Calculations on Pd<sub>Ti</sub> in rutile TiO<sub>2</sub> (P4<sub>2</sub>/mnm) (charge +1, spin 1/2, about C1 symmetry, nucleus: Ti with 6 O at 1.82 to 2.19 Å, 2.19 Å from the atom with the most spin) with hybrid DFT (HSE06) (remark: hardly checked against measurements for such a metal; a lower, rearranged state exists) yield an A<sub>iso</sub>(⁴⁷Ti) of 2.20 MHz and a dipolar hyperfine constant T for ⁴⁷Ti (A∥ = a<sub>iso</sub> + 2T) of -0.11 MHz.